Calculations on ordered GaP0.25As0.75 [P-43m, #215] with GGA-PBEsol yield a lowest optical phonon at the zone centre (negative if imaginary) of 75.40 cm⁻¹.